compound & space group & case & functional & result \\
\hline
SrInTaO$_{5}$ & C2/c, #15 & - & r2SCAN+SOC & electronic band gap at the r2SCAN+SOC level 3.30 eV \\
RbKSb2O4 & C2 & - & r2SCAN meta-GGA & energy offset between the first and second valence bands 0.96 eV \\
TaNb$_{2}$V & P4/mmm, #123 & - & r2SCAN meta-GGA & calculated energy gap including spin-orbit interaction 0.00 eV \\
Cs$_{2}$Cd(SeO$_{3}$)$_{2}$ & R$\bar{3}$m, #166 & - & r2SCAN meta-GGA & Cs-site V$_{zz}$ -1.53 ×10²¹ V/m²; EFG asymmetry parameter η at the Cs site 0.00; absolute value of eQV_zz/h at the cesium nucleus 0.127 MHz; highest nuclear quadrupole resonance frequency of cesium 0.027 MHz; Cd-site V$_{zz}$ -0.76 ×10²¹ V/m²; EFG asymmetry parameter η at the Cd site 0.00 \\
(HPOCl3)(AsF6) & Pnma & - & r2SCAN+rVV10 & ΔE$_{f}$ -1.85 eV atom⁻¹ \\
La$_{2}$In$_{8}$Sn & P4/mmm, #123 & 119Sn Mössbauer spectrum & r2SCAN meta-GGA & isomer shift at Sn nuclei (CaSnO$_{3}$ or SnO$_{2}$ standard) 2.68 mm/s; quadrupole splitting ΔE$_{Q}$ of Sn -0.84 mm/s; Sn-site V$_{zz}$ 10.1 ×10²¹ V/m²; EFG asymmetry parameter η at the Sn site 0.00 \\
TaNbW & C2/m & - & r2SCAN meta-GGA & density of electronic states at ε$_{F}$ 0.93 per eV per atom \\
AuSbSe & Pca21 & - & r2SCAN+rVV10 shifted to the HSE06 gap & index of refraction along a at a wavelength of 589 nm 3.12; refractive index n$_{b}$ at 589 nm 5.08; refractive index at 589 nm for light polarized along c 5.10 \\